DFT results

r²SCAN predicts that Sb₂Sc₅ (Cmcm) has an elastic constant (C11) of 110 GPa, an elastic constant (C12) of 42.7 GPa, an elastic constant (C13) of 54.4 GPa, an elastic constant (C22) of 168 GPa, an elastic constant (C23) of 43.3 GPa and an elastic constant (C33) of 106 GPa.
r²SCAN predicts that MgPt₂Sc₂ (Immm) has an elastic constant (C11) of 185 GPa, an elastic constant (C12) of 78.9 GPa, an elastic constant (C13) of 90.2 GPa, an elastic constant (C22) of 262 GPa, an elastic constant (C23) of 64.5 GPa and an elastic constant (C33) of 173 GPa.
r²SCAN gives Al₃BaIr₂ (Cmcm) an elastic constant (C44) of 72.1 GPa, an elastic constant (C55) of 52.8 GPa and an elastic constant (C66) of 43.7 GPa.
r2SCAN+rVV10 gives CrS₃Sn (P2₁/m) an elastic constant (C44) of 10.3 GPa, an elastic constant (C55) of 16.0 GPa, an elastic constant (C66) of 46.1 GPa, an elastic constant (C15) of 0.8 GPa, an elastic constant (C25) of -0.5 GPa and an elastic constant (C35) of -0.2 GPa.
r²SCAN gives AgCu₂F₈Ru (P1̄) an elastic constant (C11) of 63.1 GPa, an elastic constant (C12) of 45.5 GPa, an elastic constant (C13) of 40.4 GPa, an elastic constant (C22) of 67.9 GPa, an elastic constant (C23) of 47.2 GPa and an elastic constant (C33) of 91.5 GPa.
r2SCAN+U+rVV10 predicts that MnO₄Pd (C2/m) has an elastic constant (C44) of 112 GPa, an elastic constant (C55) of 74.3 GPa, an elastic constant (C66) of 36.6 GPa, an elastic constant (C15) of -42.5 GPa, an elastic constant (C25) of -18.2 GPa and an elastic constant (C35) of -95.4 GPa.
r²SCAN gives B₂SbTi₅ (I4/mcm) an elastic constant (C11) of 258 GPa, an elastic constant (C12) of 101 GPa, an elastic constant (C13) of 94.0 GPa, an elastic constant (C33) of 192 GPa, an elastic constant (C44) of 89.9 GPa and an elastic constant (C66) of 57.3 GPa.
r²SCAN predicts that Mn2FeSn (Imm2) has an elastic constant (C44) of 74.8 GPa, an elastic constant (C55) of 71.0 GPa and an elastic constant (C66) of 85.4 GPa.
r2SCAN+rVV10 gives Ba₆CuPt₂ (C2/m) an elastic constant (C11) of 17.8 GPa, an elastic constant (C12) of 10.8 GPa, an elastic constant (C13) of 10.7 GPa, an elastic constant (C22) of 30.0 GPa, an elastic constant (C23) of 7.7 GPa and an elastic constant (C33) of 20.7 GPa.
r²SCAN gives AuLa₄ (I4/m) an elastic constant (C11) of 40.0 GPa, an elastic constant (C12) of 22.8 GPa, an elastic constant (C13) of 18.0 GPa, an elastic constant (C33) of 60.2 GPa, an elastic constant (C44) of 18.5 GPa and an elastic constant (C66) of 15.6 GPa.
r²SCAN predicts that Ag₃Zn₅ (Cmmm) has an elastic constant (C11) of 112 GPa, an elastic constant (C12) of 101 GPa, an elastic constant (C13) of 102 GPa, an elastic constant (C22) of 170 GPa, an elastic constant (C23) of 41.3 GPa and an elastic constant (C33) of 173 GPa.
r²SCAN gives Ca₂LiN₃Si (P2₁/c) an elastic constant (C11) of 84.8 GPa, an elastic constant (C12) of 46.8 GPa, an elastic constant (C13) of 70.1 GPa, an elastic constant (C22) of 150 GPa, an elastic constant (C23) of 71.5 GPa and an elastic constant (C33) of 199 GPa.
r²SCAN gives CoIrNi₂Rh (P2₁/m) an elastic constant (C11) of 357 GPa, an elastic constant (C12) of 199 GPa, an elastic constant (C13) of 155 GPa, an elastic constant (C22) of 339 GPa, an elastic constant (C23) of 173 GPa and an elastic constant (C33) of 410 GPa.
r²SCAN predicts that CoPSc (Pnma) has an elastic constant (C44) of 128 GPa, an elastic constant (C55) of 106 GPa and an elastic constant (C66) of 109 GPa.
r2SCAN+rVV10 gives C₁₁H₁₇NO₂ (P2₁) an elastic constant (C44) of 7.3 GPa, an elastic constant (C55) of 8.9 GPa, an elastic constant (C66) of 5.2 GPa, an elastic constant (C15) of 0.8 GPa, an elastic constant (C25) of -2.2 GPa and an elastic constant (C35) of 1.1 GPa.
r²SCAN gives Sc₅Si₂Sn₂ (Cmce) an elastic constant (C11) of 164 GPa, an elastic constant (C12) of 42.2 GPa, an elastic constant (C13) of 40.2 GPa, an elastic constant (C22) of 144 GPa, an elastic constant (C23) of 45.5 GPa and an elastic constant (C33) of 145 GPa.